First-principles data

## beta-Pu₂O₃
PBEsol results
largest on-site spin moment: 4.181 μ_B
measured: ordered moment 0.85 μB (β, hexagonal La2O3 type, for Pu)

## Ga₂Al₄N₃P₃ (Cm), (100) in-plane biaxial strain of +1%
PBEsol results
E_strained − E_unstrained: 2.145 meV per atom
mean biaxial stress (tension positive): 2.328 GPa

## LaPt (P6₃/mmc)
PBEsol+SOC results
DOS within ~0.2 eV of EF: 0.518 states/eV per atom
average Fermi velocity: 5.173 10⁵ m/s

## V3NbHf2N6 (P3m1)
r2SCAN results
atomic volume: 10.1 Å³ per atom

## Ga₃Al₂P₄Sb (Imm2), (001) in-plane biaxial strain of +4.5%
MN15 results
calculated lowest direct band-gap energy E_dir: 2.496 eV

## NaPb₂Fe₂N₃ (C2/c)
PBEsol results
atomic volume: 18.1 Å³ per atom

## Na₂Rb₂TeSe (Imma)
PBEsol results
remark: doubtful
direction-averaged hole mass mh (harmonic mean): 1.989 m_0

## As2PTe3 (P-3m1)
r2SCAN+rVV10 results
DOS within ~0.4 eV of EF: 0.192 states/eV per atom